Simulation summary

- zinc-blende GeSi [F-43m], Zn on Si's site, ordered model, charge -2, no free-carrier scattering, 1e20 defects/cm³: PBEsol (partly with r2SCAN force constants) + T-matrix and Boltzmann transport (remark: the same calculation in r2SCAN missed its lab check on dopants that give free carriers; the real, disordered material conducts heat much less well) average defect scattering rate of 0.5 THz phonons from mass contrast alone 0.0032 ns⁻¹, average defect scattering rate of 1 THz phonons from mass contrast alone 0.060 ns⁻¹, average defect scattering rate of 1.5 THz phonons from mass contrast alone 0.42 ns⁻¹, average defect scattering rate of 2 THz phonons from mass contrast alone 3.1 ns⁻¹, average defect scattering rate of 3 THz phonons from mass contrast alone 13 ns⁻¹, average defect scattering rate of 4 THz phonons from mass contrast alone 8.1 ns⁻¹
- reaction NbCl5(g) + 11/2 Si2Cl6(g) + H2(g) → NbSi2(s) + 9 SiCl4(g) + 2 HCl(g): rev-vdW-DF2 (remark: this method missed its lab check, putting depositions too far uphill) reaction energy (electronic) -0.80 eV, ΔG at 200 °C with each gas at 1 bar -2.71 eV, ΔG at 300 °C with each gas at 1 bar -3.06 eV, ΔG at 400 °C with each gas at 1 bar -3.39 eV
- an isolated pair of neutral Sb and Hg atoms, lowest electronic state found, spin-unrestricted: scalar-relativistic r2SCAN number of unpaired electrons (n_α − n_β) at r = 0.9 Å 1, number of unpaired electrons (n_α − n_β) at r = 1 Å 1, number of unpaired electrons (n_α − n_β) at r = 1.1 Å 1, number of unpaired electrons (n_α − n_β) at r = 1.2 Å 1, number of unpaired electrons (n_α − n_β) at r = 1.3 Å 1, number of unpaired electrons (n_α − n_β) at r = 1.4 Å 1
- gas-phase reaction ZnClBr → ZnCl + Br: PBE0-D3(BJ) d(Zn-Br) to the leaving ligand in the reactant 2.198 angstrom, total Wiberg-Mayer bond order to the dissociating ligand 0.56, relaxed stretching force constant of the bond being broken 234 N/m, sum of Bader atomic charges over the leaving ligand in the reactant -0.48 e, bond snapping energy (electronic, unrelaxed fragments) 390 kJ/mol
- a-InGaZnO4 (6.9 OH/nm²), O atom (in Cl3HOTa; bonded to H and Ta) of the adsorbed product of the step O-TaCl4* + H2O → O-TaCl3(OH)* + HCl (earlier: TaCl5 binds at O-H and loses Cl as HCl), adsorbed at an areal density of 0.86/nm²: PBEsol ΔSCF on r2SCAN+rVV10 geometries (remark: not checked against measurements; one small patch, and a learned potential made the glass; the surface is metastable, as it has a lower form; the product may have lower forms) O 1s binding energy shift relative to O bonded to 2 H in gas-phase H2O -2.98 eV
- the aqueous cleavage of the Si-Si bond of Si(SiH3)F2-SiH3 (a cluster model of silicon) by OH⁻ with N(CH3)4⁺, 3 further explicit waters, etchant at 1 mol/L, its parts already together, associative path: PBE0-D3(BJ)/SMD//B3LYP-D4 (remark: this method missed its lab check) free energy of the pre-reaction complex with respect to the isolated reactants at 25 °C 28.4 kJ/mol, relative Gibbs energy of the intermediate adduct (25 °C, separated reactants taken as zero) -51.3 kJ/mol, relative Gibbs free energy of transition state 2 at 25 °C (Si–Si bond cleavage and H transfer, separated reactants taken as zero) -9.2 kJ/mol, Gibbs free energy of the product complex relative to the separated reactants at 25 °C -144.3 kJ/mol
- the reaction cyclo[CH(SiCl2)CHCHCHCH]* → (Cp)* + SiCl2* on Si-terminated C49-TiSi2(021) (axes a < c < b): RPBE//rev-vdW-DF2 activation energy from the adsorbed reactant 0.75 eV
- a-SiO2 (4.1 OH/nm²), reaction O-[C3H9Si]* + Hf(NEtMe)4 → O-Hf(NEtMe)3* + [C3H9Si]NEtMe (Hf(NEtMe)4 = tetrakis(ethylmethylamido)hafnium) at a full inhibitor layer of (dimethylamino)trimethylsilane (bound by SiMe3(NMe2) + H* → SiC3H9* + C2H7N; 2.8 per nm²), 1.45 nm² surface unit cell: ωB97M-V//r2SCAN+rVV10 (remark: not checked against measurements; one patch of a glass that a learned potential made; the slab has a lower form) ΔE, separated reactants → adsorbed products -0.45 eV, ΔE_r for non-interacting reactants going to non-interacting products -0.38 eV
- bare RuAl(110), surface Ru atom (bonded to H, 6 Al and 4 Ru, and to C of the adsorbate; 0.1 Å above the adsorbate-free surface's top heavy atom) beside reacted HCOOH (split into CHO2 (on Al and Ru) and H (on Ru)), coverage 1.00 per nm²: r2SCAN+rVV10 (remark: other products may be lower) r(Ru-H) 1.78 angstrom, distance from Ru to its nearest bonded Al neighbour 2.53 angstrom, maximum Ru–Al bond length 2.74 angstrom, shortest Ru–Ru bond length 2.89 angstrom, longest Ru–Ru bond length 3.07 angstrom, length of the Ru-C bond to the adsorbed species 2.00 angstrom
- gaseous ZnH(vinyl), name: hydrido(vinyl)zinc: ωB97X-D3(BJ) net Hirshfeld charge on the Zn atom 0.43 e, Hirshfeld charge on the terminal H atom bonded to the central Zn -0.17 e, vinyl ligand charge (Hirshfeld) -0.26 e
- monoclinic (P21/c) HfO2 with Al on 12.5% of the cation sites and Nb on 12.5% of the cation sites, stress-free, one quasi-random Hf24Al4Nb4O64 cell: r2SCAN (remark: not checked against measurements) mean optical dielectric constant 4.65
- pair of neutral He and Y atoms in vacuum, lowest state found, referenced to the free atoms: scalar-relativistic LDA (remark: not checked against measurements) interaction energy at a separation of 0.07 Å 9326.3 eV, interaction energy at a separation of 0.1 Å 5460.2 eV, interaction energy at a separation of 0.125 Å 3791.1 eV, interaction energy at a separation of 0.15 Å 2749.4 eV, interaction energy at a separation of 0.2 Å 1590.2 eV, interaction energy at a separation of 0.25 Å 1018.7 eV
- metathesis reaction IrH(CO)4 + AlCl3 → IrCl(CO)4 + AlHCl2 in the gas phase: CCSD(T)//ωB97X-D3(BJ) (remark: not checked against measurements) H(products) − H(reactants) at 298 K 151.8 kJ/mol
- amorphous oxide with a metal composition of In:Ga:Zn = 2:1:1, O atom (bonded to 2 In and 1 Ga; 3.13 Å from the defect) at an O vacancy (charge 0; the missing O was bonded to 1 In and 2 Ga; nearest metals In at 1.5 Å, Ga at 1.7 Å, Ga at 2.8 Å, Zn at 3.2 Å and Zn at 3.3 Å): r2SCAN (remark: not checked against measurements; a learned potential made the glass; with the core hole its sign may differ) initial-state O 1s core-level binding energy shift relative to the O average in the defect-free film 0.16 eV, initial-state O 1s core-level binding energy shift relative to the same atom in the defect-free structure -0.15 eV
- clean (110)-oriented tungsten surface, one impact of a neutral 25 eV Ar atom, θ_i = 0° from the normal, aim point 0.1 Å off the topmost W, impact parameter b = 0.10 Å (top W) and 1.48 Å (W, 2.1 Å deep), T_slab = 0 K, depth = 0 at the topmost host atom, positive downward: r2SCAN molecular dynamics (remark: one trajectory, not a mean) projectile kinetic energy at 39.4 fs 11.06 eV, projectile kinetic energy at 48 fs 12.40 eV, projectile kinetic energy at 56.4 fs 12.66 eV, projectile kinetic energy at 64.7 fs 12.70 eV
- In-Zn-O in the amorphous phase (In:Zn at. ratio 1:5), O atom (neighbours Zn at 1.97 Å (which has 4 O), Zn at 1.97 Å (4 O), Zn at 1.98 Å (4 O), Zn at 2.02 Å (4 O); 2.38 Å from the defect) at interstitial H (charge 0; as H on metal; nearest metals Zn at 1.7 Å, Zn at 1.7 Å, Zn at 2.6 Å, Zn at 2.8 Å and Zn at 2.9 Å): LAK on r2SCAN geometries (remark: a learned potential made the glass; this form is never the stable one in HSE06) ¹⁷O a_iso -50.4 MHz, ¹⁷O hyperfine principal value (smallest in magnitude) -30.1 MHz, principal value of A(¹⁷O) with the second-largest magnitude -30.4 MHz, largest-magnitude principal component of the oxygen-17 hyperfine interaction -90.8 MHz
- cation-codoped polar orthorhombic Hf0.5Zr0.5O2 containing Ga (9.38% of cation sites) and V (9.38% of cation sites), no applied stress, random alloy modelled by one Hf13Zr13Ga3V3O64 SQS, single-domain, axis convention: 1 the longest axis, 3 parallel to P on the fluorite-referenced branch: r2SCAN+rVV10 (remark: not checked against measurements) piezoelectric stress constant e33 -1.44 C/m2, piezoelectric stress constant e31 -3.33 C/m2, piezoelectric stress constant e32 -1.97 C/m2, piezoelectric stress constant e15 -0.69 C/m2, piezoelectric stress constant e24 0.66 C/m2
- gaseous SbS2, name: antimony disulfide: PBE0-D3(BJ)//ωB97X-D3(BJ) (remark: not checked against measurements) ionization energy without geometry relaxation 9.09 eV, adiabatic ionization energy (rearranged cation) 7.48 eV, EA_v 3.09 eV, adiabatic EA 3.33 eV, vertical photodetachment energy of the anion 3.41 eV
- beta-Si3N4, P-C pair (P_Si–C_Si), charge 0, C1 symmetry, local vibrational mode: the 4th highest of 4, in a phonon gap: r2SCAN (remark: may lie within the host's longitudinal optical band) kinetic energy fraction of the mode localized on a Si atom near the defect 0.24, squared amplitude of the normalised mass-weighted eigenvector on one N atom at a distance of 1.54 Å from the defect P 0.21, kinetic energy distribution (KED) fraction for the more strongly contributing of 2 N atoms located 1.69 Å from the defect P 0.16, fraction of the mode's kinetic energy localized on the defect's P atom 0.13, KE(N)/KE(mode) for N at 1.69 Å from defect P (lower ratio of 2 such atoms) 0.04
- hydroxylated monoclinic ZrO2(-111), with 4.5 bridging OH per nm², inhibitor layer of aniline (bound by aniline + OH* → C6H6N* + H2O), 1.33 nm² cell: optB88-vdW//r2SCAN+rVV10 (remark: r2SCAN+rVV10 missed its lab check on layers' densities and losses) mean reaction energy of the molecules added between 0 and 0.8 per nm² 0.01 eV, mean reaction energy of the molecules added between 0.8 and 1.5 per nm² -0.10 eV, mean reaction energy of the molecules added between 1.5 and 2.3 per nm² -0.11 eV, mean reaction energy of the molecules added between 2.3 and 3 per nm² 0.48 eV
- reaction Mo((CH3)3CNH)(NH)* + H* → Mo(NH)* + (CH3)3CNH2* on Mo/N-terminated β-Mo2N(001): harmonic transition-state theory on rev-vdW-DF2 (remark: this method missed its lab check on barriers; only an estimate, as no saddle converged) lg(k_f/s⁻¹) at 200 °C, site-normalised, unit coverages -11.4, lg(k_f/s⁻¹) at 300 °C, site-normalised, unit coverages -7.1, lg(k_f/s⁻¹) at 400 °C, site-normalised, unit coverages -4.1
- chd adsorbed on Al-terminated γ-TiAl(110), chd: 1,3-cyclohexadiene: detailed balance with unit sticking on optB88-vdW//rev-vdW-DF2 (remark: the same calculation in rev-vdW-DF2 missed its lab check on binding energies) log10 k_des (s⁻¹) at 200 °C 9.2, log10 k_des (s⁻¹) at 300 °C 10.3, log10 k_des (s⁻¹) at 400 °C 11.1
- wurtzite GaN, Ni on the Ga site, charge -1, spin 1, about C1 symmetry, nucleus: Ga with 4 N at 1.90 to 1.96 Å, 3.21 Å from the atom with the most spin: HSE06 (remark: the isotropic part lacks core polarization) smallest-magnitude principal value of the ⁶⁹Ga hyperfine tensor -8.41 MHz, ⁶⁹Ga principal hyperfine coupling constant (second largest in magnitude) -10.2 MHz, ⁶⁹Ga principal hyperfine coupling constant (largest in magnitude) -10.5 MHz
- Ga_Mo in MoSi2(112) (tetragonal, Si-terminated, site depth 3.1 Å): r2SCAN+rVV10 on rescaled rev-vdW-DF2 geometries (remark: the same calculation in rev-vdW-DF2 missed its lab check on pure metals) substitution energy of Ga for Mo (Ga referenced to gas-phase GaH3 minus 3/2 H2, Mo to solid Mo) 2.00 eV, segregation energy E_seg with respect to the same type of site at a depth of 5.0 Å (negative if this site is favoured) -0.54 eV
- mono-F-terminated Si(100)-(2×1) (one F bonded to each dimer atom), etch step (*Si)SiF3 + F2(g) → *SiF + SiF4(g) (F2 breaking the last Si-Si back bond; once the site has reacted with 2 F2; Ge in place of one of the site's Si neighbours), surface unit cell of 1.18 nm²: RPBE//r2SCAN+rVV10 (remark: not checked against measurements) energy change of reaction, separated reactants to products after desorption -7.75 eV
- gas-phase dissociative electron attachment e⁻ + Ir(chd) → Ir⁻ + chd, chd: 1,3-cyclohexadiene: r2SCAN-D4//ωB97X-D3(BJ) (remark: not checked against measurements) thermochemical threshold at 0 K 1.06 eV
- N dangling bond (backed by two Si) with added H near the interface of SiO2 on Si3N4 (model 2), 0.9 angstroms inside the Si3N4 (amorphous) from interface 2: r2SCAN (remark: one site in one model; this method missed its lab check) d(N-H), q = 0 1.016 angstrom, harmonic N-H stretch wavenumber, charge state 0 3513 cm^-1, N-H stretch wavenumber with anharmonic correction, charge 0 3368 cm^-1, harmonic N–deuterium stretch wavenumber, q = 0 2567 cm^-1, N-D local vibrational mode (LVM) frequency with anharmonic correction, charge state 0 2489 cm^-1
- unsupported (001) nanosheet comprising 6 cationic layers of orthorhombic Pca21-ZrO2, polar axis c, 1×2 cell, with 2 × (OH⁻ added on the positive face and H⁺ added on the negative face), doped with 1 Ge for Zr per 53 Å² cell, dopants in the middle layers: PBEsol on r2SCAN+rVV10 geometries (remark: not checked against measurements) reaction energy for Ge doping that consumes rutile GeO2 and yields monoclinic ZrO2 0.668 eV per Ge
- reaction N2* → 2 N* on Sc/Si-terminated ScSi(010) (axes c < a < b): rev-vdW-DF2 (remark: this method missed its lab check; an earlier saddle may be higher; no saddle was found on the path) E_max(proposed path) − E(adsorbed reactant) 0.16 eV, barrier along the proposed path, relative to the gas-phase reactant -0.60 eV
- Langmuir–Hinshelwood step acac(ad) + O(ad) → CH3C(O)CHC(CH2)O(ad) + OH(ad) on Ru(10-11), acac: acetylacetonate: rev-vdW-DF2 C-H bond length in the transition state (breaking bond) 1.41 angstrom, H···O distance in the TS geometry (bond making) 1.35 angstrom, abs(ν_imag) at the TS, rigid slab 1453 cm^-1, q_Bader(ads) at the TS -1.75 e, ZPE correction to the forward barrier -0.12 eV
- the gas-phase reaction CH3C(O)OH + Si(O)(OSiH3)2 → Si(OH)(OSiH3)2(OC(O)(CH3)), second reactant: a molecular model of a silanone, which is an Si=O; surface modeled: silica: collision theory for hard spheres 5 Å across (remark: not checked against measurements; no saddle was found, and the real rate may be far lower) upper-bound log₁₀[k_∞(100 °C)/(cm³ molec⁻¹ s⁻¹)] -9.5, upper-bound log₁₀[k_∞(200 °C)/(cm³ molec⁻¹ s⁻¹)] -9.4, upper-bound log₁₀[k_∞(300 °C)/(cm³ molec⁻¹ s⁻¹)] -9.4, upper-bound log₁₀[k_∞(400 °C)/(cm³ molec⁻¹ s⁻¹)] -9.3
- Si dangling bond bonded to two O atoms and one Si atom near the interface between SiO2 and Si(110), 1.4 Å into the amorphous SiO2 from interface 1, total charge 0, reaction: Si• + HF → Si-F + H: r2SCAN+rVV10 + transition-state theory with a kT/h prefactor (remark: one path at one site in one model; the released atom ends up bonded, not free; more than one step, with one saddle converged; not checked against measurements) decadic logarithm of the forward rate constant in 1/s, corrected for zero-point energy, at 125 °C 10.9, decadic logarithm of the forward rate constant in 1/s, corrected for zero-point energy, at 400 °C 11.9, log10 k_r (s⁻¹, ZPE-corrected, T = 125 °C) -6.0, log10 k_r (s⁻¹, ZPE-corrected, T = 400 °C) 2.0